gallium mononitride, F(N)-As(N) complex, overall spin moment 1 μB when the defect charge is +1, 0 μB when it is 0 | r²SCAN + one-dimensional multiphonon theory with HSE06 coupling (remark: one charge is never the lowest (negative U); near or past the s-wave limit, so it only shows fast capture; such values missed their lab check badly, and real capture can be far faster) | direct nonradiative multiphonon electron capture cross section at T = 300 K, initial charge state +1 1.1e-12 cm²
single Ar atom interacting with a perfect free-standing monolayer of 1H-WSe2, at its equilibrium site within the opening | r²SCAN+rVV10 (remark: bonds of the sheet break open; new bonds form within the sheet) | size of the largest atomic magnetic moment antiparallel to the main moment, integrated over its PAW sphere 0.40 μB | largest per-atom magnetic moment, absolute size within its PAW sphere 0.40 μB
TiTaN2 (I4_1/amd), V_Ti–O complex, O next to 1 Ti and 2 Ta and 3 N, including the vacancy's formation, O taken from H2O with release of H2, removed Ti referred to the pure element | PBEsol on rescaled r²SCAN geometries (remark: not checked against measurements; the real crystal is probably full of vacancies, unlike this ideal one) | energy of solution ΔE_sol (ZPE not included) 4.87 eV | solution energy including r2SCAN zero-point energy 4.69 eV
fluorine-on-oxygen substitutional defect in amorphous indium-gallium-zinc oxide (In:Ga:Zn molar ratio of 2:3:1) | HISS (remark: a learned potential made the glass; not checked against measurements; a lower hop is often missed; one hop doesn't show how mobile it is) | site-to-site standard deviation of the lowest single-hop migration barrier of F in charge state +1 0.61 eV
Ge(100)-(2×1), with one H on each dimer atom, N atom (in C8H24N4Ta; bonded to 2 C and Ta; N-C 1.45 Å, N-Ta 1.97 Å; one of 3 alike) of the adsorbed product of the step Ge-H* + Ta(NMe2)5 → Ge-Ta(NMe2)4* + HNMe2, coverage 0.78 per nm² | r²SCAN ΔSCF on r²SCAN+rVV10 geometries (remark: its lab check passed, but had no case like this; the product may have lower forms) | BE(N 1s) relative to E_vac of the surface prior to adsorption (single-line experimental calibration) 403.31 eV
gaseous Hdmae, name: 2-dimethylaminoethanol | binary-encounter-Bethe (BEB) theory on G0W0 levels//ωB97X-D3(BJ) (remark: not checked against measurements) | electron energy at which the ionization cross section peaks 78 eV
SiO2/4H-SiC structure (polar faces) after nitridation, C atom (bonded to 1 F at 1.43 Å and 3 Si at 1.90 to 1.96 Å; bonded to the added F; 0.9 Å into the 4H-SiC from the interface at the C face (000-1) of 4H-SiC) at a C dangling bond (backed by three Si) with added F (charge 0; 0.2 Å into the 4H-SiC from the interface at the C face (000-1) of 4H-SiC) in a stack | PBEsol ΔSCF on HSE06 geometries (remark: atoms' shifts narrowly missed their lab check; one small model of the interface) | C 1s binding energy shift with respect to the average in the interior of defect-free 4H-SiC 2.43 eV | initial-state part of ΔE_B(C 1s) w.r.t. the mean E_B of interior sites in 4H-SiC with the defect absent 2.14 eV | C 1s binding energy shift due to final-state effects, relative to the average inside the 4H-SiC with the defect absent 0.29 eV
gas-phase protolytic ligand exchange between Ga(C2H5)3 and CH3C(O)OH forming Ga(CH3C(O)O)(C2H5)2 and C2H6 | transition-state theory with Eckart tunneling on ωB97M-V//ωB97X-D3(BJ) (remark: this method missed its lab check on rates; overstated, as the saddle lies below the reactants) | log₁₀[k_∞(100 °C)/(cm³ molec⁻¹ s⁻¹)] -11.0 | log₁₀[k_∞(200 °C)/(cm³ molec⁻¹ s⁻¹)] -12.0 | log₁₀[k_∞(300 °C)/(cm³ molec⁻¹ s⁻¹)] -12.5 | log₁₀[k_∞(400 °C)/(cm³ molec⁻¹ s⁻¹)] -12.9
elemental silicon, Li(i)-Pt(Si) complex, charge 0, spin 1/2, about C1 symmetry, nucleus: Si with 4 Si at 2.35 to 2.36 Å, 3.86 Å from the atom with the most spin, mean of 2 alike | DFT-HSE06 (remark: the ground state is unsure) | atomic spin population (Voronoi partitioning) 0.033 electrons | s-orbital spin population in the atom's PAW sphere 0.003 electrons | local p-channel spin population (PAW-sphere projection) 0.010 electrons | d-orbital spin population in the atom's PAW sphere 0.002 electrons
Ti at the CSL interface of Rh(111) with two graphene layers, a single solute atom per 0.81 nm², 13:16 in-plane cell ratio, misoriented by 13.9°, graphene strained -1.6%/-1.6% | r²SCAN+rVV10 (remark: the same calculation in r2SCAN missed its lab check; an idealized interface, with no sites tried inside the graphene; the host has moments that may be an artifact) | W_sep(with solute) − W_sep(clean) per solute atom (Rice-Wang, solute on the graphene fracture surface) 6.57 eV | ΔW_sep (per unit area, solute on graphene fracture surface) 1.30 J/m2
amorphous In-Ga-Zn oxide (In:Ga:Zn = 1:1:4), Ga atom (bonded to 4 O at 1.81 to 1.89 Å) (the higher in coupling of 2 such), defect-free, quenched sample 5 | r²SCAN with semicore states (remark: such values missed their lab check; a learned potential made the glass) | C_Q (e²qQ/h) of ⁷¹Ga 13.2 MHz
hafnium(III) nitride (Fm-3m), decohesion between adjacent (111) planes, cleaved between atomic layers 1.31 Å apart, one surface N-terminated and the other Hf-terminated | DFT-r2SCAN (remark: r2SCAN probably overstates the clean faces' magnetism) | tensile stress across the cleavage plane when rigidly opened by 1.05 Å 50.9 GPa | tensile stress across the cleavage plane when rigidly opened by 1.4 Å 38.3 GPa | tensile stress across the cleavage plane when rigidly opened by 1.9 Å 21.4 GPa | tensile stress across the cleavage plane when rigidly opened by 2.6 Å 7.38 GPa | tensile stress across the cleavage plane when rigidly opened by 3.6 Å 2.10 GPa